DFT results

vanadium antimonate (010) surface (Pbcn)
functional: band alignment in G0W0 (on r2SCAN's bands)
remark: about 0.8 eV less on a face of like energy; the crystal distorts in a learned potential
G0W0 ionization potential: 8.45 eV
E_vac − E_CBM (G0W0, most stable face): 4.81 eV